Computed values

Compound, Space group, System, Theory, Remark, Result
hexagonal AlRbPH, "P6_3mc, #186", (0001)-plane biaxial strain: +1.5%, PET-OMAD-S (machine-learned potential), -, "energy difference ΔE with respect to the unstrained lattice 2.956 meV/atom; average in-plane normal stress (+ tensile, − compressive) 1.450 GPa"
trigonal NbHfSi2C4, "P3m1, #156", (0001)-plane biaxial strain: -1.5%, MACE-MPA-0 (machine-learned potential), -, "energy difference ΔE with respect to the unstrained lattice 5.154 meV/atom; average in-plane normal stress (+ tensile, − compressive) -4.305 GPa"
tetragonal ordered Ga0.4Al0.6N, "I4/mmm, #139", +2.4% [110]/[001] shear strain, DFT-r2SCAN, -, energy difference ΔE with respect to the unstrained lattice 4.516 meV/atom; shear stress 6.877 GPa
rhombohedral GaIn4P2Sb3, "R3m, #160", (0001)-plane biaxial strain: +0.8%, DFT-PBEsol, -, "energy difference ΔE with respect to the unstrained lattice 1.236 meV/atom; average in-plane normal stress (+ tensile, − compressive) 0.827 GPa"
2H-SnS2, "P-3m1, #164", +3.6% [0001]/[11-20] shear strain, PBEsol+D3, -, energy difference ΔE with respect to the unstrained lattice 1.476 meV/atom; shear stress 0.630 GPa
Ge2Si, Imm2, -1.5% uniaxial strain along [001], TM, -, energy difference ΔE with respect to the unstrained lattice 1.926 meV/atom; uniaxial normal stress (compression negative) -1.320 GPa
triclinic SnK2Se3, "P-1, #2", "(001) biaxial strain, ε_∥ = -1.5%, ε_⊥ = 0", DFT-PBEsol, -, "energy difference ΔE with respect to the unstrained lattice 1.686 meV/atom; average in-plane normal stress (+ tensile, − compressive) -0.573 GPa"
La6MnZnN2, I4/mmm, "+2.4% biaxial strain in the (110) plane, other dimensions held", DFT-r2SCAN, doubtful, "energy difference ΔE with respect to the unstrained lattice 9.805 meV/atom; average in-plane normal stress (+ tensile, − compressive) 2.463 GPa"